## W₇TiO₁₆ (P1)
DFT-r2SCAN results
remark: doubtful: the cell and its end members may not have kept one structure
energy of mixing ΔE_mix (reference states: TiO₂ and WO₂, both in space group P21/c): 14.22 meV per atom

## InPd₂Sb (001) (P2₁/c), 6.1 Å slab
DFT-HSE06 results
average DOS within approximately ±0.2 eV of the Fermi level: 0.198 states/eV per atom

## CuC₃NH₄I (P1̄), sheet, 2-layer-thick film
HSE06+D3 results
calculated energy band gap: 2.03 eV

## Sc₃N₂ (P3̄m1), P_N, 1 in every 14 substituted
DFT-HSE06 results
remark: doubtful: it includes the strain energy of another functional's geometry
ΔE_sub: 2.39 eV

## stage-2 LiC₁₂, sheet, 2-layer-thick film
rev-vdW-DF2 results
cleavage energy: 0.46 J m⁻²

## SnInAg₅ (C2/c), Al_In, 1 in every 4 substituted
DFT-HSE06 results
average DOS within approximately ±0.4 eV of the Fermi level: 0.226 states/eV per atom

## PtIr₃ (110) (P4/mmm), 9.6 Å slab
r2SCAN+SOC results
average DOS within approximately ±0.2 eV of the Fermi level: 1.154 states/eV per atom

## Zn₈PdCa₃ (C2/m)
DFT-PBEsol results
average DOS within approximately ±0.4 eV of the Fermi level: 0.419 states/eV per atom

## MgS₂C₂O₆F₆ (R3̄), sheet, 2-layer-thick film
vdW-DF2 results
calculated energy band gap: 7.26 eV

## Rh₂Ru (P3̄m1), neutral V_Ru, 27-atom host supercell
DFT-r2SCAN results
mean radial shift ⟨Δr⟩ of the defect's first neighbours (negative if inward): -0.006 Å
displacement d_max of the most displaced host atom: 0.066 Å

## Cr₃Nb₂Si (P6₃/mmc), Al_Si, 1 in every 6 substituted
DFT-r2SCAN results
a-axis lattice constant: 4.833 Å
c-axis length: 8.159 Å
⟨d⟩ from the doped site to its 6 NNs: 2.519 Å
atomic volume change ΔΩ/Ω_0: 0.506 %

## V₃Zn₂O₈ (C2/m), neutral Vac_O (site 1 of 3), 26-atom host supercell
DFT-r2SCAN results
remark: doubtful: the cells may be in different spin or electronic states, so their differences needn't come from the stated change
cell spin magnetic moment: 2 μB
maximum spin magnetic moment on a single atom: 0.905 μB

## Al₂In (P3̄m1)
DFT-PBEsol results
V/N: 19.5 Å^3/atom

## GaHg₂CsTe₄ (001) (I222), 14.1 Å slab
rMS-RPBEl results
remark: doubtful: it includes the strain energy of another functional's geometry
E_surf: 0.01 J m⁻²

## hafnium disilicide (C2/c)
r2SCAN+SOC results
average DOS within approximately ±0.4 eV of the Fermi level: 0.242 states/eV per atom

## CoFe₅ (112̄0) (P3̄m1), 7.9 Å slab
vdW-DF2 results
average DOS within approximately ±0.2 eV of the Fermi level: 1.120 states/eV per atom
spin polarization around the Fermi energy: 3.42 %
maximum spin magnetic moment on a single atom: 2.527 μB

## Al₂In₄P₂Sb₃As (Pm)
PET-OMAD-S (machine-learned potential) results
speed of sound (longitudinal, polycrystalline): 4.117 km/s
aggregate shear-wave velocity V_S: 2.190 km/s
θ_D from elastic constants: 239.2 K

## ReCoSr₂O₆ (P2₁/c), Cl_O (site 1 of 3), 1 in every 24 substituted
DFT-PBEsol results
remark: not the ground state
cell spin magnetic moment: 7 μB
maximum spin magnetic moment on a single atom: 2.228 μB

## Zn₂Hg₃Cd₂Te₇ (P1), Li_Hg (site 3 of 3), 1 in every 6 substituted
optB88-vdW results
remark: doubtful: it includes the strain energy of another functional's geometry
ΔE_sub: -1.19 eV

## SnAu₂ (001) (I4/mmm), 12.7 Å slab
r2SCAN+SOC results
average DOS within approximately ±0.2 eV of the Fermi level: 0.356 states/eV per atom

## Al₂PtSrSi (100) (I4mm), 6.3 Å slab
DFT-PBEsol results
E_vac − E_F: 3.94 eV

## Cu₃AsSe₄ (P4̄3m)
DFT-PBEsol results
bulk modulus B_0: 73 GPa

## V8Ru (I4/mmm), (110) surface, 18.8 Å film
MS-PBEl results
E_vac − E_F: 4.75 eV

## Nb5Pt4Cu (P4/mmm), (110) surface, 3.9 Å film
SG4 results
remark: doubtful
average DOS within approximately ±0.2 eV of the Fermi level: 1.213 states/eV per atom

## AlV₈ (110) (I4/mmm), 18.9 Å slab
OFR2 results
average DOS within approximately ±0.2 eV of the Fermi level: 1.456 states/eV per atom

## Zn₄Cd₂STe₅ (P1), neutral V_Cd (next to 1 S and 3 Te), 24-atom host supercell
HLE17 results
calculated largest E_g near the Fermi energy: 1.814 eV
calculated energy gap between occupied and unoccupied states: 0.000 eV

## Co₄Rh (I4/mmm)
MACE-MPA-0 (machine-learned potential) results
Voigt–Reuss–Hill shear modulus: 103.7 GPa
isotropic Young's modulus in the Voigt–Reuss–Hill (VRH) scheme: 267.4 GPa
elastic tensor component C11: 360.8 GPa
elastic tensor component C12: 89.87 GPa
elastic tensor component C13: 180.7 GPa
elastic tensor component C33: 275.9 GPa

## Nb₂CSi (P6₃/mmc)
DFT-HSE06 results
remark: doubtful: it includes the strain energy of another functional's geometry
formation energy from the elements: -0.69 eV atom⁻¹

## AuPt₂Sr₆ (112̄0) (P3̄1m), 14.8 Å slab
DFT-r2SCAN results
E_vac − E_F: 2.58 eV

## Au₂V₃ (I4/mmm)
DFT-HSE06 results
calculated energy band gap: 0.00 eV

## GaNb (001) (I4₁/amd), 4.9 Å slab
DFT-r2SCAN results
calculated energy band gap: 0.00 eV

## IrFe₂Zr₃ (110) (P4/mmm), 6.8 Å slab
HISS results
total magnetic moment per atom: 0.57 μB/atom